LDA predicts that SnSiP₂ (space group I4̄2d) has a density of states within about 0.2 eV of the Fermi level of 0.143 states/eV per atom. HSEsol gives Ti₃Mn (space group Immm) a calculated band gap of 0.00 eV.